RhTeCl (C2/m) | r2SCAN+rVV10 | shear modulus 19.1 GPa | Young's modulus (Y) 48.5 GPa | Poisson ratio 0.27 | mass per unit volume 6.33 g/cm^3 | hydrostatic bulk modulus 26.7 GPa | universal anisotropy index A^U 3.1
rhombohedral Ti₄C₃N (No. 166) | r²SCAN | shear modulus 211 GPa | Young's modulus (Y) 502 GPa | Poisson ratio 0.19 | mass per unit volume 5.03 g/cm^3 | hydrostatic bulk modulus 271 GPa | universal anisotropy index A^U 0.00
orthorhombic Ta₃Nb₄Au (No. 47) | r²SCAN | shear modulus 55.7 GPa | Young's modulus (Y) 152 GPa | Poisson ratio 0.37 | mass per unit volume 12.9 g/cm^3 | hydrostatic bulk modulus 191 GPa | universal anisotropy index A^U 0.10
C11H12Cl2 (P-1) | r2SCAN+rVV10 | shear modulus 6.0 GPa | Young's modulus (Y) 15.2 GPa | Poisson ratio 0.27 | mass per unit volume 1.46 g/cm^3 | hydrostatic bulk modulus 10.7 GPa | universal anisotropy index A^U 0.84
orthorhombic ZrTaCo (No. 69) | r²SCAN | shear modulus 50.3 GPa | Young's modulus (Y) 138 GPa | Poisson ratio 0.37 | mass per unit volume 11.1 g/cm^3 | hydrostatic bulk modulus 177 GPa | universal anisotropy index A^U 0.76
tetragonal Mn₂Co₂RhPtAl₂ (No. 115) | r²SCAN | shear modulus 90.1 GPa | Young's modulus (Y) 232 GPa | Poisson ratio 0.29 | mass per unit volume 9.33 g/cm^3 | hydrostatic bulk modulus 182 GPa | universal anisotropy index A^U 1.1
orthorhombic Zr₂As (No. 62) | r²SCAN | shear modulus 67.1 GPa | Young's modulus (Y) 171 GPa | Poisson ratio 0.28 | mass per unit volume 7.15 g/cm^3 | hydrostatic bulk modulus 129 GPa | universal anisotropy index A^U 0.54
VO2Te (C2/m) | r2SCAN+U+rVV10 | shear modulus 26.3 GPa | Young's modulus (Y) 69.0 GPa | Poisson ratio 0.31 | mass per unit volume 5.45 g/cm^3 | hydrostatic bulk modulus 33.5 GPa | universal anisotropy index A^U 43